RhO(CH₂CHCHCH₂)* on Rh(111)
functional: rev-vdW-DF2
remark: this method missed its lab check
energy of formation from Rh(s), CH₄(g), H₂O(g) and H₂(g): 4.25 eV

an isolated pair of neutral Hf and Pt atoms, lowest electronic state found, relative to the separate atoms
functional: scalar-relativistic CCSD(T)
remark: not checked against measurements
E_int at R = 0.9 Å: 473.3 eV
E_int at R = 1 Å: 282.0 eV

the gas-phase dissociative ionization e⁻ + Sc(SH) → Sc + SH⁺ + 2 e⁻
functional: r²SCAN-D4//ωB97X-D3(BJ)
remark: not checked against measurements; a ground state's spin is unsure
reaction threshold energy from thermochemistry at 0 K: 13.97 eV

amorphous oxide with a metal composition of In:Ga:Zn = 2:1:3, In atom (neighbours O at 2.06, 2.07, 2.08, 2.18 and 2.28 Å; nearest metal Ga at 3.27 Å; 4.31 Å from the defect) at an O vacancy (charge +1; the missing O was bonded to 2 In and 2 Zn; nearest metals Zn at 2.0 Å, In at 2.1 Å, In at 2.4 Å, Zn at 2.8 Å and In at 3.4 Å)
functional: HSE06 on r²SCAN geometries
remark: a learned potential made the glass; it may ionize in a larger cell; this form is never the stable one in HSE06
atomic s spin population ρ_s in the PAW sphere: 0.004 electrons
n_p↑ − n_p↓ within the atomic PAW sphere: 0.000 electrons
d-projected spin population within the atomic PAW sphere: 0.000 electrons

perovskite SrHfO3 with 1 Al for Hf and 1 Nb for Hf in 8 formula units, lowest arrangement found, stress-free, space group P-1, pseudocubic axes a ≤ b ≤ c
functional: r²SCAN+rVV10
remark: not checked against measurements
a: 4.027 Å
lattice parameter b: 4.028 Å
length of lattice vector c: 4.038 Å
V/Z: 65.50 Å³
mean octahedron–anion–octahedron bond angle: 162.1 degrees
largest deviation of α, β or γ from 90°: 0.1 degrees

amorphous HfO₂ with 6.7×10¹⁴ OH/cm², reaction O-H* + Ru(EtCp)2 → O-Ru(EtCp)* + EtCpH (Ru(EtCp)2 = bis(ethylcyclopentadienyl)ruthenium) at a full inhibitor layer of bis(dimethylamino)dimethylsilane (bound by SiMe2(NMe2)2 + H* → SiC4H12N* + C2H7N; 1.7 per nm²), 1.19 nm² surface unit cell
functional: rev-vdW-DF2//r²SCAN+rVV10
remark: not checked against measurements; a surface atom is drawn up, over an unknown barrier; one patch of a glass that a learned potential made; the separated products may be too high
overall reaction energy, separated reactants to separated products: 3.12 eV

alpha-quartz silica, osmium at the silicon position, net magnetization 3 μB (q = -1), 2 μB (q = -2), metastable geometry for q = -2
functional: HSE
remark: such values missed their lab check
0 K emission peak width (FWHM) for capture of a VBM hole by the -2 charge state: 0.60 eV

bare (111)-oriented Cu, gain peak (mostly the bend of CH bonded to two C; the higher in wavenumber of 2 such) in the infrared difference spectrum (after less before, reacting groups only, field normal to the surface, 20 cm-1 line width) of the step aniline → NHPh* + H* (aniline dissociates at a bond to H), 0.9 nm² supercell
functional: r²SCAN+rVV10
remark: not checked against measurements; the product may have lower forms
infrared intensity per cell of a single line as high as the gain peak: 3.8 km/mol

free pair of neutral tantalum and thallium atoms, b = 0 trajectory on the lowest electronic state found, as a function of relative translational energy
functional: scalar-relativistic ωB97M-V
remark: not checked against measurements; lacks spin-orbit coupling, which matters here
distance of closest approach at 1 eV: 2.238 Å
distance of closest approach at 3 eV: 2.093 Å
distance of closest approach at 10 eV: 1.847 Å
distance of closest approach at 30 eV: 1.580 Å
distance of closest approach at 100 eV: 1.278 Å

bare (110) face of molybdenum, reaction MoCl5 → MoCl4* + Cl* at a full inhibitor layer of benzotriazole (bound by benzotriazole → C6H5N3*; 2.0 per nm²), 1.54 nm² surface unit cell
functional: optB88-vdW//r²SCAN+rVV10
remark: not checked against measurements; the inhibitors move aside, over an unknown barrier
adsorbed-product state energy with respect to the isolated reactants: -4.55 eV

gaseous MoCl5(NH2), name: amidopentachloromolybdenum
functional: ωB97X-D3(BJ)
zero point energy (ZPE): 0.931 eV

aqueous reaction between the HF₂⁻ anion and SiCl₂(OH)-Cl that breaks the Si–Cl bond, 3 additional explicit H₂O, etchant at 1 mol L⁻¹, associative reaction path
functional: ωB97M-V/SMD//B3LYP-D4
remark: this method missed its lab check
gas-phase electronic contribution to ΔG‡ at 25 °C: -99.1 kJ/mol
implicit solvation contribution to the free energy barrier at 25 °C: 67.1 kJ/mol
contribution of the zero-point energy change to the free energy of activation at 25 °C: 8.9 kJ/mol
thermal enthalpy term in the activation free energy at 25 °C: 0.1 kJ/mol
−TΔ‡S (25 °C): 53.5 kJ/mol

Co(CO)₃(NO)* fragmentation step giving Co(CO)₂(NO)* + CO* on an Co(0001) slab
functional: optB88-vdW//rev-vdW-DF2
remark: this method puts whole depositions too far uphill; a ligand is bound by another atom than usual
reaction energy at infinite separation of the adsorbed species: -0.15 eV

amorphous oxide with a metal composition of In:Ga:Zn = 10:1:1, O atom (bonded to 4 In; to 3 In without the defect; 2.57 Å from the defect) at interstitial H (charge -1; as H on metal; nearest metals In at 1.9 Å, In at 2.3 Å, In at 2.9 Å, Ga at 3.1 Å and Ga at 3.4 Å)
functional: r²SCAN
remark: not checked against measurements; a learned potential made the glass; usually not the lowest form at this charge; without the cell's charged background, about 0.2 eV higher per unit of positive charge; with the core hole its sign may differ
O 1s XPS binding energy shift (initial-state approximation) referenced to the mean of all O sites in the defect-free film: -0.22 eV
initial-state ΔBE(O 1s) vs. the same atom without the defect: -0.02 eV

wurtzite AlN alloyed with Y at 33.3% of the cation sites, (0001) film, equibiaxial strain 0%, one SQS realization (Al₃₂Y₁₆N₄₈), single polarization domain
functional: GGA-PBEsol
remark: not checked against measurements
C11: 245 GPa
C12: 131 GPa
C13: 120 GPa
C33: 208 GPa
C44: 73 GPa

gaseous HiPr-amd, name: N,N'-diisopropylacetamidine
functional: r²SCAN-D4//ωB97X-D3(BJ)
adiabatic ionization energy: 7.35 eV

amorphous oxide with a metal composition of In:Ga:Zn = 2:2:1, In atom (bonded to 6 O; 3.72 Å from the defect) at interstitial H (charge -1; as H on metal; nearest metals Ga at 1.8 Å, In at 1.9 Å, Ga at 2.8 Å, In at 3.1 Å and In at 3.3 Å)
functional: r²SCAN
remark: not checked against measurements; a learned potential made the glass; usually not the lowest form at this charge; without the cell's charged background, about 0.2 eV higher per unit of positive charge; with the core hole its sign may differ
In 1s XPS binding energy shift (initial-state approximation) referenced to the mean of all In sites in the defect-free film: -0.49 eV
initial-state ΔBE(In 1s) vs. the same atom without the defect: -0.11 eV

P42/nmc-phase ZrO₂ whose cation sites are 18.8% Y and whose O sites are 4.69% vacant, the vacancies compensating the dopant, zero external stress, random alloy modelled by one Zr₂₆Y₆O₆₁ SQS
functional: DFT-LDA
remark: nearer to cubic than to tetragonal
minimum pseudocubic lattice parameter: 5.081 Å
intermediate pseudocubic lattice constant: 5.084 Å
maximum pseudocubic lattice parameter: 5.085 Å

W(110) surface, no adsorbates or surface termination groups, reaction GeH4 → GeH3* + H* (dissociative adsorption), surface cell area 1.13 nm²
functional: r²SCAN+rVV10
remark: not checked against measurements; other bonds change too
energy of reaction, from isolated reactants to product: -4.78 eV

Si₀.₅Ge₀.₅(100)-(2×1):H (one H per dimer atom), etch step (*Ge)(*GeH)(*Si)SiH + HCl(g) → (*GeH)(*Si)SiHCl + *GeH (HCl breaking the Si-Ge back bond), reactant geometry at Si: r(Si–H) = 1.49, r(Si–Si) = 2.36, r(Si–Ge) = 2.40 and 2.45 Å, scissile bond 2.40 Å, A_cell = 1.22 nm²
functional: transition-state theory on r²SCAN+rVV10
remark: this method missed its lab check on barriers; a lower path may exist; one random arrangement of the alloy
log10 of the forward rate per vacant site (s⁻¹) from the gas at a reactant partial pressure of 1 Torr and 25 °C: -16.1
log10 of the forward rate per vacant site (s⁻¹) from the gas at a reactant partial pressure of 1 Torr and 250 °C: -7.8
log10 of the forward rate per vacant site (s⁻¹) from the gas at a reactant partial pressure of 1 Torr and 600 °C: -3.3
common logarithm of the rate coefficient in s⁻¹ for crossing the barrier from the adsorbed state at 25 °C: -10.0
common logarithm of the rate coefficient in s⁻¹ for crossing the barrier from the adsorbed state at 250 °C: -0.6

gas-phase oxidative addition Ir(EtCp) + H2 → IrH2(EtCp)
functional: CCSD(T)//ωB97X-D3(BJ)
remark: the same calculation in ωB97M-V missed its lab check on transition metals' reaction enthalpies; strong spin-orbit coupling is left out
enthalpy of reaction at 298 K: -276.6 kJ/mol

Ti₅Si₃ (pentatitanium trisilicide) (P6₃/mcm), cobalt impurity atoms dissolved, chemical potentials bounded by the elemental phases or spontaneous vacancy formation, competing compounds not considered
functional: RPBE on r²SCAN geometries
remark: not checked against measurements
equilibrium E_a for interstitial diffusion from the ground-state site, Ti-rich: 1.11 eV
equilibrium E_a for interstitial diffusion from the ground-state site, Si-rich: 1.33 eV

wurtzite AlN with Zn on 16.7% of the cation sites and Si on 16.7% of the cation sites, (0001) film at +1% biaxial strain, one quasi-random Al32Zn8Si8N48 cell
functional: GGA-PBEsol
remark: not checked against measurements
√(C_33^D/ρ): 9.82 km/s

electron-attachment-induced NH₂ loss from gas-phase NiI(NH₂) giving NiI⁻
functional: CCSD(T)//ωB97X-D3(BJ)
remark: not checked against measurements; a ground state's spin is unsure
reaction threshold energy from thermochemistry at 0 K: 1.58 eV